Computed values

When hexagonal IrSeBr (space group P6_3mc) is calculated with r²SCAN+D4, the calculated band gap is 1.47 eV.

When tetragonal lanthanum oxychloride is calculated with HSE06, the calculated band gap is 5.77 eV.